Calculated properties

* a-InGaZnO4 (low density, 5.24 g/cc), O vacancy (charge +1; the missing O was bonded to 1 Ga and 3 Zn; nearest metals Ga at 1.8 Å, Zn at 2.5 Å, Zn at 2.5 Å, Zn at 2.7 Å and Zn at 3.7 Å): LAK on r²SCAN geometries (remark: not checked against measurements; a learned potential made the glass; this form is never the stable one in HSE06) overall ESR hyperfine broadening from In, Ga and H nuclei (standard deviation σ) 106.4 mT, standard deviation of the full EPR spectrum due to In, Ga and H hyperfine splittings excluding the largest-contributing nucleus 8.7 mT, spin-density participation ratio normalised to a cell of about 170 atoms 0.028
* isolated slab with 3 metal-atom layers built from bulk P42/nmc HfO2 in the (100) orientation, indexing cell: 3.6 × 3.6 × 5.2 Å, adsorbates: none: HSE06 on r²SCAN+rVV10 geometries (remark: not checked against measurements; the film left that phase as it relaxed, and what it became depends on the search) slab energy in excess of the bulk crystal divided by the total area of both surfaces 1.383 J/m², relative energy ΔE referenced to monoclinic P21/c bulk 1212.8 meV per cation, absolute value of the vacuum-level discontinuity across the film 0.00 eV